{"formula": "MoPtNi₂", "sg": "I4/mmm", "case": "v(Ni)⁰, 32-atom cell", "xc": "SOGGA", "density of states within about 0.4 eV of the Fermi level [states/eV per atom]": 0.838}